amorphous InGaZnO4 (cooled at 270 K/ps), In atom (bonded to 5 O; 2.80 Å from the defect) at an O vacancy (charge 0; the missing O was bonded to 2 In, 1 Ga and 1 Zn; nearest metals Ga at 1.5 Å, Zn at 2.2 Å, In at 2.3 Å, In at 2.8 Å and Ga at 3.3 Å)
functional: LAK on r2SCAN geometries
remark: such values missed their lab check, which had only other elements; a learned potential made the glass; the sign means little, as η is near 1
¹¹⁵In NQCC (C_Q): -291 MHz